Calculated properties

| Crystal | Space group | System | Theory | Remark | Result |
|---|---|---|---|---|---|
| SiH₂Cl₂ adsorbed on silicon-terminated IrSi(011) (lattice axes b < a < c) with a precoverage of 7.6 Si per nm² | - | periodic surface cell of 1.57 square nanometres | rev-vdW-DF2 | this method missed its lab check on clean surfaces | adsorption energy (negative values indicate binding) -0.44 eV |
| SiO₂ | - | lattice Si atom given an initial recoil energy, α-quartz phase, one run, 32.6 eV primary knock-on atom with 4 bonds to O, 180 atoms, T = 0 K, initial velocity along [-0.41 0.18 0.24 -1] at 51° to one of its bond vectors, aimed 1.2 Å off the O atom 1.1 Å ahead | RPBE on r2SCAN geometries | not checked against measurements | excess energy of the relaxed damaged cell over the undamaged cell 9.52 eV |
| 2H-AlN | - | Ta on the Al site, spin-3/2 center with charge -1, near-Cs symmetry | r2SCAN on HSE06 geometries | sensitive to the k-mesh | spin population summed over all Al atoms 0.60 electrons; spin population summed over all N atoms 0.79 electrons; spin population summed over all Ta atoms 1.62 electrons |
| amorphous In-Ga oxide (In:Ga = 2:1) | - | O atom (neighbours Ga at 2.03 Å (which has 5 O), Ga at 2.04 Å (5 O), In at 2.18 Å (5 O), In at 2.37 Å (6 O); 2.42 Å from the defect) at interstitial H (charge -1; as H on metal; nearest metals Ga at 1.7 Å, In at 2.2 Å, In at 2.8 Å, Ga at 2.9 Å and Ga at 3.1 Å) | r2SCAN meta-GGA | not checked against measurements; a learned potential made the glass; the structure isn't a minimum in HSE06; usually not the lowest form at this charge; without the cell's charged background, about 0.2 eV higher per unit of positive charge; with the core hole its sign may differ | ΔEB(O 1s, initial state) with respect to the pristine-film O average 0.01 eV; O 1s binding energy shift in the initial-state approximation, relative to the same atom without the defect 0.48 eV |
| amorphous InGaZnO_x (In/Ga/Zn molar ratio 3/2/1) | - | O atom (bonded to 2 In, 1 Ga and 1 Zn; 2.73 Å from the defect) at interstitial H (charge +1; as a hydroxyl; nearest metals In at 2.5 Å, Zn at 2.5 Å, Zn at 2.8 Å, In at 2.9 Å and In at 3.0 Å) | r2SCAN meta-GGA | such values missed their lab check; a learned potential made the glass | ¹⁷O quadrupolar coupling constant C_Q 2.61 MHz; η (EFG) 0.79 |
| amorphous Al₂O₃ surface at a coverage of 7.2 OH per nm² | - | C atom (in C2H6Al; bonded to 3 H and Al; one of 2 alike) of the adsorbed product of the step O-H* + AlMe3 → O-AlMe2* + CH4, coverage 0.90 × 10¹⁴ cm⁻² | r2SCAN on r2SCAN+rVV10 geometries | one small patch, and a learned potential made the glass; the surface is metastable, as it has a lower form; the product may have lower forms | Bader charge on C in the ground state -0.71 e; atoms-in-molecules (AIM) charge on C with the core vacancy present and its charge counted -1.38 e; adsorbate Bader electron gain in the core-hole state (overstates charge transfer) 0.11; range (max − min) of C 1s shifts over like atoms in the initial-state approximation 0.11 eV |
| Al diffusion along the Σ11 (332)[1-10] symmetric tilt grain boundary in fcc Cu | - | - | DFT (PBEsol) | the same calculation in r2SCAN missed its lab check; may depend on the cell's width | minimum activation energy over directions, referenced to bulk diffusion -0.71 eV; effective boundary activation energy with segregation, Qgb + E_seg, minus the bulk activation energy (lowest-Q direction) -0.88 eV |
| reaction Co(tmeda)Cl2(g) + HCHO(g) → Co(s) + CH3N(CH3)CHCHN(CH3)CH3(g) + CO(g) + H2(g) + 2 HCl(g) | - | tmeda: tetramethylethylenediamine | rev-vdW-DF2 | this method missed its lab check, putting depositions too far uphill | reaction energy without zero-point or thermal corrections 2.06 eV; reaction free energy ΔG(T = 200 °C, pi = 1 bar for each gas) -0.38 eV; reaction free energy ΔG(T = 300 °C, pi = 1 bar for each gas) -0.79 eV; reaction free energy ΔG(T = 400 °C, pi = 1 bar for each gas) -1.20 eV |
| reaction AlH2(N(CH3)3)* → AlH2* + N(CH3)3* on Al/Cu-terminated θ-CuAl2(101) | - | - | harmonic transition-state theory on rev-vdW-DF2 | this method missed its lab check on barriers | log10 kf(200 °C) in s⁻¹ 6.7; log10 kf(300 °C) in s⁻¹ 8.0; log10 kf(400 °C) in s⁻¹ 8.9; log10 of the site-normalized backward rate constant in s⁻¹ at unit coverages, 300 °C 8.4 |
| cubic Y2O3 | Ia-3 | Al on Y's site next to interstitial O, charge -2, C1 symmetry, local vibrational mode: the 2nd highest of 5, mainly a stretch of O-Al | r2SCAN meta-GGA | its lab check passed, but had no case like this | ¹⁶O → ¹⁸O isotope shift of the harmonic frequency for an O atom 1.79 Å from the defect Al atom -23.6 cm^-1 |
| one Si atom on free-standing graphene with a single C vacancy whose 3 rim atoms are replaced by N | - | activated complex for permeation | RPBE-D3(0) on r2SCAN+rVV10 geometries | - | net magnetic moment 0.93 μ_B |
| IrO₂ | P4₂/mnm | K diffusion by exchange with a vacancy, occupying the Ir lattice site, associated with a missing Ir atom | RPBE on r2SCAN geometries | not checked against measurements; a structure wasn't relaxed in its final electronic state; the host rearranges differently round the pair and the lone vacancy | solute–vacancy binding energy (positive = attractive) 0.54 eV |
| amorphous In-Zn mixed oxide with a molar In-to-Zn ratio of 1:3 | - | Zn atom (bonded to 4 O at 1.95 to 2.04 Å), defect-free, melt-quenched sample 7 | r2SCAN meta-GGA | such values missed their lab check; a learned potential made the glass | electric quadrupole interaction constant C_Q(⁶⁷Zn) 17.7 MHz; η (EFG) 0.38 |
| H interstitial near the SiO₂/GaN(1-100) interface | - | depth of 3.3 Å in amorphous SiO₂ from interface 1, 1 O neighbor(s) in charge state +1, 1 Si neighbor(s) in charge state -1 | HSE06 hybrid DFT | one site in one model; a metastable level; this method missed its lab check | (0/-1) charge transition level above the VBM of GaN 1.61 eV; trap level (0/-1) below EC of GaN 1.60 eV; (0/-1) charge transition level above the VBM of amorphous SiO₂ 2.60 eV; trap depth below the conduction band of amorphous SiO₂, 0/-1 transition 4.87 eV |
| gas-phase protolysis Ti(CH3)2Cp2 + HCOOH → Ti(HCOO)(CH3)Cp2 + CH4 | - | - | PBE0-D3(BJ)//ωB97X-D3(BJ) | the same calculation in ωB97M-V missed its lab check on transition metals' reaction enthalpies | enthalpy change of the reaction at 298 K -162.0 kJ/mol |
| Si–O bond cleavage in the low-k organosilicate cluster model Si(CH₃)(OH)₂–OSi(OH)₃ by HF₂⁻ with NH₄⁺ in aqueous solution | - | associative reaction path, 1 M etchant as a preformed complex, 3 added explicit waters | r2SCAN-D4/SMD//B3LYP-D4 | this method missed its lab check | ΔG‡(25 °C, largest rise from reactants or any earlier minimum) 53.1 kJ/mol; log₁₀(k_TST/s⁻¹) per bond (25 °C, [preassociated etchant] = 1 M) 3.5 |